First-principles data

PBEsol run on Mg2RuGa (Imm2) finished: ν_VRH = 0.217, polycrystalline longitudinal elastic wave velocity v_l = 5.403 km s⁻¹, S-wave velocity of the polycrystalline material = 3.248 km s⁻¹, elastic-constant Debye temperature T_D = 425.9 K
PBEsol run on Ba2LaAuO6 (Fm-3m) finished: ν_VRH = 0.322, polycrystalline longitudinal elastic wave velocity v_l = 5.201 km s⁻¹, S-wave velocity of the polycrystalline material = 2.666 km s⁻¹, elastic-constant Debye temperature T_D = 356.1 K